a-GaZnO (Ga:Zn = 2:1), Ga atom (bonded to 4 O; to 5 O without the defect; 2.30 Å from the defect) at an O vacancy holding one H (charge -1; as H on metal; the missing O was bonded to 3 Ga; nearest metals Ga at 1.9 Å, Ga at 1.9 Å, Ga at 2.3 Å, Zn at 3.2 Å and Ga at 3.3 Å)
functional: DFT (r2SCAN)
remark: such values missed their lab check; a learned potential made the glass; metals trap two of the electrons, and in HSE06 such forms are almost never as stable as charge +1
quadrupole coupling C_Q of ⁷¹Ga: 14.3 MHz
field-gradient asymmetry η: 0.60

amorphous InGaZnO4 of low density (5.24 g/cm³), Ga atom (bonded to 4 O at 1.83 to 1.89 Å) (the lower in coupling of 2 such), defect-free, quenched sample 4
functional: HSE06 on r²SCAN geometries
remark: such values missed their lab check; a learned potential made the glass
quadrupole coupling C_Q of ⁷¹Ga: -8.7 MHz

a-InGaZnO (In:Ga:Zn = 1:3:2), Ga atom (bonded to 5 O at 1.85 to 2.07 Å), undefected host, quenched structure no. 4
functional: HSE06 on r²SCAN geometries
remark: such values missed their lab check; a learned potential made the glass
quadrupole coupling C_Q of ⁷¹Ga: -16.2 MHz

amorphous Ga2O3 (a-Ga2O3), Ga atom (bonded to 6 O; 2.65 Å from the defect) at interstitial H (charge +1; as a hydroxyl; nearest metals Ga at 2.3 Å, Ga at 2.6 Å, Ga at 2.7 Å, Ga at 2.8 Å and Ga at 2.9 Å)
functional: LAK on r²SCAN geometries
remark: such values missed their lab check; a learned potential made the glass; includes a lasting rearrangement of the glass
quadrupole coupling C_Q of ⁷¹Ga: 10.3 MHz

a-GaZnO (Ga:Zn = 1:2), Ga atom (neighbours O at 1.87, 1.92 and 2.02 Å; H at 1.55 Å; nearest metal Zn at 2.82 Å; 1.55 Å from the defect) at an O vacancy holding one H (charge +1; as H on metal; the missing O was bonded to 2 Ga and 1 Zn; nearest metals Ga at 1.7 Å, Zn at 2.9 Å, Ga at 3.0 Å, Zn at 3.4 Å and Zn at 3.4 Å)
functional: DFT (r2SCAN)
remark: such values missed their lab check; a learned potential made the glass
quadrupole coupling C_Q of ⁷¹Ga: -35.1 MHz
field-gradient asymmetry η: 0.63

a-InGaO (In:Ga = 1:2), Ga atom (bonded to 4 O; 3.99 Å from the defect) at an O vacancy (charge 0; the missing O was bonded to 2 In and 2 Ga; nearest metals Ga at 1.5 Å, In at 1.9 Å, In at 2.3 Å, Ga at 2.5 Å and Ga at 3.4 Å)
functional: DFT (r2SCAN)
remark: such values missed their lab check; a learned potential made the glass
quadrupole coupling C_Q of ⁷¹Ga: 15.9 MHz
field-gradient asymmetry η: 0.48

a-GaZnO (Ga:Zn = 1:1), Ga atom (bonded to 4 O; 2.31 Å from the defect) at interstitial H (charge -1; as a hydroxyl; nearest metals Ga at 2.3 Å, Zn at 2.5 Å, Zn at 2.8 Å, Zn at 2.9 Å and Zn at 3.0 Å)
functional: HSE06 on r²SCAN geometries
remark: such values missed their lab check; a learned potential made the glass; metals trap two of the electrons, and in HSE06 such forms are almost never as stable as charge +1; includes a lasting rearrangement of the glass; the sign means little, as η is near 1
quadrupole coupling C_Q of ⁷¹Ga: -12.9 MHz

a-InGaZnO (In:Ga:Zn = 3:2:1), Ga atom (neighbours O at 1.81, 1.85, 1.90 and 1.90 Å; nearest metal In at 2.95 Å; 3.76 Å from the defect) at an O vacancy (charge +2; the missing O was bonded to 2 In and 2 Ga; nearest metals In at 2.2 Å, Ga at 2.2 Å, Ga at 2.3 Å, In at 2.4 Å and In at 3.0 Å)
functional: HSE06 on r²SCAN geometries
remark: such values missed their lab check; a learned potential made the glass; includes a lasting rearrangement of the glass
quadrupole coupling C_Q of ⁷¹Ga: 19.7 MHz
field-gradient asymmetry η: 0.29

amorphous In-Ga-Zn oxide (In:Ga:Zn = 1:2:1), Ga atom (bonded to 4 O; 2.96 Å from the defect) at interstitial H (charge +1; as a hydroxyl; nearest metals Ga at 2.5 Å, In at 2.7 Å, Zn at 2.7 Å, In at 2.9 Å and Ga at 2.9 Å)
functional: DFT (r2SCAN)
remark: such values missed their lab check; a learned potential made the glass; the sign means little, as η is near 1
quadrupole coupling C_Q of ⁷¹Ga: 16.9 MHz
field-gradient asymmetry η: 0.99

a-InGaZnO (In:Ga:Zn = 1:3:6), Ga atom (with a share of the trapped electrons; neighbours O at 1.84, 1.90 and 1.90 Å; nearest metal Ga at 2.34 Å; 2.94 Å from the defect) at interstitial H (charge -1; as a hydroxyl; nearest metals Ga at 2.4 Å, Zn at 2.5 Å, Zn at 2.6 Å, Zn at 2.7 Å and Ga at 2.9 Å)
functional: DFT (r2SCAN)
remark: such values missed their lab check; a learned potential made the glass; metals trap two of the electrons, and in HSE06 such forms are almost never as stable as charge +1; includes a lasting rearrangement of the glass
quadrupole coupling C_Q of ⁷¹Ga: -24.3 MHz
field-gradient asymmetry η: 0.38

amorphous In-Ga-Zn oxide (In:Ga:Zn = 3:1:1), Ga atom (bonded to 5 O; 3.45 Å from the defect) at interstitial H (charge -1; as H on metal; nearest metals In at 2.0 Å, In at 2.0 Å, In at 2.8 Å, In at 2.9 Å and In at 3.0 Å)
functional: DFT (r2SCAN)
remark: such values missed their lab check; a learned potential made the glass; usually not the lowest form at this charge; includes a lasting rearrangement of the glass
quadrupole coupling C_Q of ⁷¹Ga: 6.4 MHz
field-gradient asymmetry η: 0.48

amorphous In-Ga oxide (In:Ga = 1:5), Ga atom (bonded to 4 O at 1.84 to 1.90 Å), defect-free, quenched sample 1
functional: DFT (r2SCAN)
remark: such values missed their lab check; a learned potential made the glass
quadrupole coupling C_Q of ⁷¹Ga: 20.5 MHz
field-gradient asymmetry η: 0.15